First-principles data

low-density non-crystalline InGaZnO4 (mass density 5.53 g/cm³), O atom (neighbours Ga at 1.87 Å (which has 5 O), Ga at 1.90 Å (5 O), Zn at 1.93 Å (4 O)), quenched sample no. 7, free of defects, convolved with a 1 eV broadening function, energies calibrated on the observed peak of ZnO
functional: r²SCAN with a full core hole
remark: not checked against measurements; a learned potential made the glass
O K-edge absorption intensity at the top of peak 1 of 2 (as a cross section): 1.26 Mb
σ_peak (O K-edge, 2nd of 2 peaks): 0.77 Mb

amorphous In-Ga-Zn oxide (In:Ga:Zn = 2:1:3), O atom (of a hydroxyl; neighbours Zn at 2.05 Å (which has 4 O), In at 2.20 Å (6 O), In at 2.50 Å (6 O); H at 0.970 Å; 0.97 Å from the defect) at interstitial H (charge +1; as a hydroxyl; nearest metals Zn at 2.4 Å, In at 2.5 Å, Zn at 2.7 Å, In at 2.7 Å and Ga at 3.0 Å), 1 eV broadening, energy scale calibrated to ZnO's measured peak
functional: r²SCAN with half a core hole
remark: not checked against measurements; a learned potential made the glass; includes a lasting rearrangement of the glass
O K-edge absorption intensity at the top of peak 1 of 3 (as a cross section): 1.07 Mb
σ_peak (O K-edge, 2nd of 3 peaks): 1.13 Mb
O K-edge absorption cross section at the 3rd of 3 peaks: 1.00 Mb

amorphous In-Ga-O with In:Ga = 2:1, O atom (neighbours Ga at 1.88 Å (which has 4 O), In at 2.27 Å (5 O), In at 2.28 Å (6 O), In at 2.30 Å (6 O)), quenched sample no. 5, free of defects, convolved with a 1 eV broadening function, energies calibrated on the observed peak of ZnO
functional: r²SCAN with a full core hole
remark: not checked against measurements; a learned potential made the glass
O K-edge absorption intensity at the top of peak 1 of 2 (as a cross section): 1.18 Mb
σ_peak (O K-edge, 2nd of 2 peaks): 0.94 Mb

amorphous In-Zn-O with In:Zn = 2:1, O atom (neighbours Zn at 2.03 Å (which has 4 O), Zn at 2.08 Å (4 O), In at 2.09 Å (5 O), In at 2.17 Å (5 O); 3.36 Å from the defect) at an O vacancy (charge +2; the missing O was bonded to 3 In; nearest metals In at 2.0 Å, In at 2.3 Å, Zn at 3.3 Å, In at 3.3 Å and In at 3.6 Å), spectrum broadened by 1 eV, photon energies calibrated using the experimental ZnO peak
functional: LAK with a full core hole on r²SCAN geometries
remark: not checked against measurements; a learned potential made the glass; the structure isn't a minimum in HSE06; includes a lasting rearrangement of the glass
O K-edge absorption intensity at the top of peak 1 of 5 (as a cross section): 0.89 Mb
σ_peak (O K-edge, 2nd of 5 peaks): 0.73 Mb
O K-edge absorption cross section at the 3rd of 5 peaks: 0.69 Mb
O K-edge absorption cross section at the 4th of 5 peaks: 0.39 Mb
O K-edge absorption cross section at the 5th of 5 peaks: 0.40 Mb